At the r2SCAN+rVV10 level, Mo(NMe2)4 adsorbed on amorphous SiO2 with 4.1 Si-CH3 per nm² (molecular adsorption, coverage 0.69 nm⁻²) (remark: not checked against measurements; one small patch, and a learned potential made the glass) shows an adsorption energy (negative if bound) of -0.67 eV.